DFT results

Calculations on H2O adsorbed on a full inhibitor layer of 3-hexyne (bound by hexyne + H* → C6H11*; 2.5 per nm²) on amorphous HfO2 with 6.7 OH per nm² (1.19 nm² cell) with r2SCAN+rVV10 (remark: one patch of a glass that a learned potential made) yield a change in the cell's dipole moment on adsorption (positive if its positive end points outward) of -0.06 e Å, a zero-point correction to the adsorption energy of 0.11 eV and a harmonic entropy of adsorption (250 °C, 1 bar) of -154 J/(mol K). Calculations on H2O adsorbed on a full inhibitor layer of 3-hexyne (bound by hexyne + H* → C6H11*; 2.8 per nm²) on model native oxide of Cu: Cu2O(100), bridging OH coverage 5.6 per nm² (cell footprint 1.43 nm²) with r2SCAN+rVV10 yield a change in the cell's dipole moment on adsorption (positive if its positive end points outward) of 0.03 e Å, a zero-point correction to the adsorption energy of 0.10 eV and a harmonic entropy of adsorption (250 °C, 1 bar) of -142 J/(mol K). With r2SCAN+rVV10, we obtain for methanesulfonic acid adsorbed on OH-terminated amorphous Al2O3 (7.2 OH nm⁻²) (cell footprint 1.11 nm²) (remark: one patch of a glass that a learned potential made; the slab has a lower form) a change in the cell's dipole moment on adsorption (positive if its positive end points outward) of 0.03 e Å, a zero-point correction to the adsorption energy of 0.01 eV and a harmonic entropy of adsorption (250 °C, 1 bar) of -198 J/(mol K). Calculations on Mo(CO)6 adsorbed on OH-terminated amorphous SiO2 (4.1 OH nm⁻²) (cell footprint 1.45 nm²) with r2SCAN+rVV10 (remark: one patch of a glass that a learned potential made; the slab has a lower form) yield a change in the cell's dipole moment on adsorption (positive if its positive end points outward) of -0.07 e Å, a zero-point correction to the adsorption energy of 0.04 eV and a harmonic entropy of adsorption (250 °C, 1 bar) of -185 J/(mol K). Calculations on benzenethiol adsorbed on clean Mo(110) (cell footprint 1.12 nm²) with r2SCAN+rVV10 yield a change in the cell's dipole moment on adsorption (positive if its positive end points outward) of 0.54 e Å, a change in work function on adsorption of -0.92 eV, a zero-point correction to the adsorption energy of -0.10 eV and a harmonic entropy of adsorption (250 °C, 1 bar) of -224 J/(mol K). Calculations on (tert-butylimido)tris(dimethylamido)tantalum adsorbed on amorphous Si3N4 film surface with NH2 and NH site densities of 4.3 and 4.3 nm⁻², respectively (cell footprint 1.16 nm²) with r2SCAN+rVV10 (remark: crowded by its periodic images; one patch of a glass that a learned potential made; the slab has a lower form) yield a change in the cell's dipole moment on adsorption (positive if its positive end points outward) of -0.17 e Å, a zero-point correction to the adsorption energy of 0.03 eV and a harmonic entropy of adsorption (250 °C, 1 bar) of -219 J/(mol K). Calculations on pinacolborane adsorbed on bare Cu(111) (0.88 nm² cell) with r2SCAN+rVV10 yield a change in the cell's dipole moment on adsorption (positive if its positive end points outward) of 0.67 e Å, a change in work function on adsorption of -1.36 eV, a zero-point correction to the adsorption energy of -0.02 eV and a harmonic entropy of adsorption (250 °C, 1 bar) of -162 J/(mol K). With r2SCAN+rVV10, we obtain for bis(cyclopentadienyl)ruthenium adsorbed on (111) face of TiN with a complete fluorine adlayer in the bulk-continuation nitrogen sites (cell footprint 0.93 nm²) a change in the cell's dipole moment on adsorption (positive if its positive end points outward) of 0.02 e Å, a change in work function on adsorption of -0.05 eV, a zero-point correction to the adsorption energy of 0.02 eV and a harmonic entropy of adsorption (250 °C, 1 bar) of -153 J/(mol K). With r2SCAN+rVV10, we obtain for bis(acetylacetonato)dioxomolybdenum adsorbed on bare W(110) (1.48 nm² cell) (remark: the adsorbed molecule has a nearly broken bond) a change in the cell's dipole moment on adsorption (positive if its positive end points outward) of 1.08 e Å, a change in work function on adsorption of -1.31 eV, a zero-point correction to the adsorption energy of -0.07 eV and a harmonic entropy of adsorption (250 °C, 1 bar) of -267 J/(mol K). Calculations on methoxo(methyl)bis(methylcyclopentadienyl)hafnium adsorbed on bare Ru(0001) (1.01 nm² cell) with r2SCAN+rVV10 (remark: crowded by its periodic images; the adsorbed molecule has a nearly broken bond) yield a change in the cell's dipole moment on adsorption (positive if its positive end points outward) of 1.16 e Å, a change in work function on adsorption of -2.12 eV and a zero-point correction to the adsorption energy of -0.11 eV. With r2SCAN+rVV10, we obtain for HfCl4 adsorbed on Si(100)-(2×1), with one OH and one H on each dimer, and every OH on the same side of the row (1.18 nm² cell) a change in the cell's dipole moment on adsorption (positive if its positive end points outward) of -0.81 e Å, a zero-point correction to the adsorption energy of 0.05 eV and a harmonic entropy of adsorption (250 °C, 1 bar) of -185 J/(mol K). With r2SCAN+rVV10, we obtain for bis(acetylacetonato)dioxomolybdenum adsorbed on bare C54-phase TiSi2(001) (cell footprint 1.57 nm²) (remark: includes a rearrangement of the surface; the slab has a lower form) a change in the cell's dipole moment on adsorption (positive if its positive end points outward) of 0.28 e Å, a change in work function on adsorption of -0.33 eV, a zero-point correction to the adsorption energy of 0.00 eV and a harmonic entropy of adsorption (250 °C, 1 bar) of -277 J/(mol K). With r2SCAN+rVV10, we obtain for H2O adsorbed on a full inhibitor layer of aniline (bound by aniline + OH* → C6H6N* + H2O; 3.6 per nm²) on OH-covered wurtzite CoO(0001) (5.7 bridging OH/nm²) as a model for the native oxide on Co (cell footprint 1.40 nm²) (remark: includes a rearrangement of the surface) a change in the cell's dipole moment on adsorption (positive if its positive end points outward) of -0.08 e Å, a zero-point correction to the adsorption energy of 0.11 eV and a harmonic entropy of adsorption (250 °C, 1 bar) of -164 J/(mol K). Calculations on acetic acid adsorbed on hydroxylated monoclinic ZrO2(-111) with 4.5 bridging OH nm⁻² (cell footprint 1.33 nm²) with r2SCAN+rVV10 (remark: includes a rearrangement of the surface) yield a change in the cell's dipole moment on adsorption (positive if its positive end points outward) of 0.10 e Å, a zero-point correction to the adsorption energy of -0.03 eV and a harmonic entropy of adsorption (250 °C, 1 bar) of -169 J/(mol K).